DFT results

Crystal, Symmetry, Functional, Bulk modulus [GPa]
Au2Bi, Fd-3m, PBE, 103